Computed values

Ba2NbO4 (I4/mmm), (103) surface, ending in O over O and Ba and, on the other side, ending in O over Ba by r2SCAN → mean surface energy 1.00 J/m², mean tensile surface stress averaged over directions -0.5 N/m
monoclinic CrMn2SbO6(010) surface (P2_1/c), outermost layer 2 O, subsurface MnO, from the bulk band edges by HSE06 → ionization potential 6.25 eV
Sr0.5Ba1.5SiO4 (Pnma), substitutionally disordered alloy by HSE06 → calculated band gap with spin-orbit coupling 6.34 eV, calculated gap bowing 0.17 eV
monoclinic ScSr3P3 (P2_1/c), Sr on the Sc site by HSE06 → transition level above valence band (+3/-1) 0.65 eV, transition level below conduction band (+3/-1) 1.70 eV